{"formula": "gas-phase reaction GaH2(NEtMe) → GaH2 + NEtMe", "xc": "ωB97M(2)//PBE0-D3(BJ)", "remark": "not checked against measurements", "BDE_298 [kJ mol⁻¹]": 345.4}
{"formula": "gas-phase reaction Ta(NtBu)(OEt)3 → Ta(NtBu)(OEt)2 + OEt", "xc": "ωB97M-V//PBE0-D3(BJ)", "remark": "not checked against measurements", "BDE_298 [kJ mol⁻¹]": 466.6, "ΔG_rxn at 298 K and 1 bar [kJ mol⁻¹]": 402, "ΔG_rxn at 500 K and 1 bar [kJ mol⁻¹]": 355, "ΔG_rxn at 700 K and 1 bar [kJ mol⁻¹]": 309}
{"formula": "gas-phase reaction BiH2(NHtBu) → BiH2 + NHtBu", "xc": "ωB97M(2)//PBE0-D3(BJ)", "remark": "not checked against measurements", "BDE_298 [kJ mol⁻¹]": 197.1}
{"formula": "gas-phase reaction In(CH2tBu)Cl2 → InCl2 + CH2tBu", "xc": "PBE0-D3(BJ)", "remark": "not checked against measurements", "BDE_298 [kJ mol⁻¹]": 247.2, "reaction entropy at 298 K and 1 bar [J/(mol K)]": 193}